Calculated properties

At the r2SCAN+rVV10 with HSE06 band edges level, cubic YZn (111) on a rhombohedral ZnTiO<sub>3</sub> (0001) substrate (remark: this method failed a lab check: a barrier's change between two metals on one substrate) shows an electron barrier height of 0.58 eV and a hole barrier height of 4.18 eV. At the r2SCAN+rVV10 level, cubic Cr (100) deposited on rhombohedral Bi (01-12) shows an ideal work of separation (W<sub>sep</sub>) of 1.88 J/m2, a shortest nearest-neighbor distance across the interface of 2.81 Å and a CPD of -0.29 eV. According to DFT-r2SCAN, Cr3Si on CdSe(000-1) has an interface energy per unit area of 1.67 J/m2. At the a dielectric-dependent hybrid with spin–orbit coupling level, NaTaO<sub>3</sub>/KNbO<sub>3</sub> on a (001) KTaO<sub>3</sub> substrate shows a barrier height for holes going from NaTaO<sub>3</sub> to KNbO<sub>3</sub> of -0.172 eV, a computed energy gap of NaTaO<sub>3</sub> of 4.064 eV and a computed energy gap of KNbO<sub>3</sub> of 2.902 eV. According to r2SCAN+rVV10 with HSE06 band edges, ZnPS3 on WSi2N4 has a barrier height for electrons going from WSi<sub>2</sub>N<sub>4</sub> to ZnPS<sub>3</sub> of -0.376 eV. At the r2SCAN+rVV10 level, Cm ScAl3N4(010) on Fm-3m Pt(111) (remark: an idealized interface; this method failed its lab check) shows a frozen-ion inverse interfacial capacitance of -1.1 m²/F and a ΔEOT (frozen ions) of -0.4 Å. According to r2SCAN+rVV10, Cu (111) on a CaMoO<sub>4</sub> (112) substrate has an interface spacing of 1.39 Å. At the r2SCAN+rVV10 level, Im-3m W(110) on Fd-3m Bi2Sn2O7(110) (remark: this method failed a lab check: work of separation) shows an ideal work of separation (W<sub>sep</sub>) of 2.17 J/m2. At the r2SCAN+rVV10 level, Cu (001) on an IrSi (010) substrate shows a separation work of 3.49 J/m2, a work of adhesion W<sub>ad</sub> (at most 2γ_metal) of 3.49 J/m2, a wetting angle θ of 43 degrees and an interface spacing of 1.85 Å. At the r2SCAN+rVV10 with HSE06 band edges level, cubic Cr (100) on a cubic RuSi (100) substrate (remark: this method failed a lab check: a barrier's change between two metals on one substrate) shows an electron barrier height of 0.44 eV and a hole barrier height of 0.25 eV. At the r2SCAN with HSE06 band edges level, largely disordered Ca<sub>3</sub>Ru on Al<sub>2</sub>O<sub>3</sub> (remark: a learned potential made the glass; doubtful) shows a hole barrier height of 5.116 eV. At the r2SCAN+rVV10 level, NiAl (110) on a Ca-terminated CaSnO<sub>3</sub> (010) substrate shows an interface spacing of 2.51 Å.